Computed values

## cubic Au [Fm-3m, #225], Cu_Au center
RPBE results
remark: the same calculation in PBEsol missed its lab check
elastic dipole P, with P_ij = P δ_ij (positive for expansion of the host): -3.9 eV